First-principles data

PBEsol predicts that Sr5CaMg2Ag4 [I4/mmm] has a bulk modulus of 28 GPa.
PBEsol predicts that NaLaTi2O6 [R3] has a bulk modulus of 154 GPa.
PBEsol predicts that In₅Sb₃S₃ [Pmm2, no. 25] has a bulk modulus of 25 GPa.
PBEsol gives Ti₂Nb₃N₅ [P-6m2, no. 187] a bulk modulus of 307 GPa.
PET-OMAD-S (machine-learned potential) gives Rb2TlKH4 [Cmmm] a bulk modulus of 16 GPa.
PBEsol gives Zn₃C [R-3m, no. 166] a bulk modulus of 75 GPa.
MACE-MPA-0 (machine-learned potential) gives Ti₆Si₂C [P-62m, no. 189] a bulk modulus of 142 GPa.
r2SCAN+D3(BJ) gives Au4H4SeS3 [Cm] a bulk modulus of 21 GPa.
Stillinger-Weber (force field) gives Cd₂Hg₂ZnSTe₄ [Cm, no. 8] a bulk modulus of 49 GPa.
PBEsol predicts that Mg₃Zn₃GeO₈ [C2/m, no. 12] has a bulk modulus of 153 GPa.
PBEsol gives SnGe₄Se₄Te [R3m, no. 160] a bulk modulus of 47 GPa.
PBEsol predicts that CaCu₂GaAl [I-4m2, no. 119] has a bulk modulus of 80 GPa.